Computed values

## (10-10) rhombohedral Ru1 Ti4 surface [R-3m, no. 166], t_film = 7.7 Å
GGA-PBEsol results
surface energy: 2.4 J/m²

## (110) C54 titanium disilicide surface, t_film = 4.1 Å
PBEsol+DMFT results
calculated electronic band gap: 0.0 eV
observed: bulk TiSi2 (face-centred orthorhombic, Fddd): band gap 0 eV (a metal, no gap)

## cubic Co1 K2 N6 Na1 O12 [Fm-3, no. 202], neutral cobalt on the nitrogen site, 44-site supercell, all Δμ = 0 relative to the elemental phases
SCAN+rVV10 results
remark: doubtful: it includes the strain energy of another functional's geometry
energy of formation: 0.8 eV

## triclinic Ga3 In4 Se1 Te6 [P-1, no. 2], neutral selenium on the indium site (next to 1 Se and 5 Te), periodic cell with 28 atoms
BEEF-vdW results
near-Fermi-level density of states (DOS, window half-width ≈ 0.4 eV): 0.408 states/eV per atom